Calculations on an isolated slab with 8 metal-atom layers built from bulk ferroelectric Pca21 HfO2 in the (011) orientation (polar c axis, 1 NH substituting for O per face in a 37 Å² surface cell) with LDA on r2SCAN+rVV10 geometries (remark: not checked against measurements; includes the effect of the field from its faces' net charge; it may have no barrier to the lower form; only metastable) yield a surface excess energy per unit area, averaged over the top and bottom surfaces and referenced to the crystal and free NH3 and H2O at 0 K of 2.376 J/m² and a relative energy ΔE with the bulk m-phase (P21/c) and isolated NH3 and H2O at 0 K as reference states of 736.9 meV per cation.
Calculations on a free-standing (011) film of 8 cation layers cut from polar orthorhombic (Pca21) ZrO2 (polar axis c, at -1.5% biaxial strain, bare, faces named by its polarization as cut) with one-shot HSE06 on r2SCAN+rVV10 orbitals and geometries (remark: not checked against measurements; the film left that phase as it relaxed, and what it became depends on the search) yield a slab excess energy over the equally strained bulk, divided by the combined area of both faces of 1.132 J/m² and a formation energy from unstrained monoclinic (P21/c) bulk of 401.2 meV per cation.
With PBEsol on r2SCAN+rVV10 geometries, we obtain for a free-standing (011) film of 8 cation layers cut from polar orthorhombic (Pca21) Hf0.5Zr0.5O2 (polar axis c, Hf and Zr in alternate planes, with 1 × (O replaced by 2 Cl) on each face per 37 Å² cell, faces named by its polarization as cut) (remark: not checked against measurements; the film left that phase as it relaxed, and what it became depends on the search) a surface excess energy per unit area, averaged over the top and bottom surfaces and referenced to the crystal and free HCl and H2O at 0 K of 0.659 J/m², a relative energy ΔE with the bulk m-phase (P21/c) and isolated HCl and H2O at 0 K as reference states of 247.9 meV per cation and an E_vac(P+ face) − E_vac(P− face) of -0.06 eV.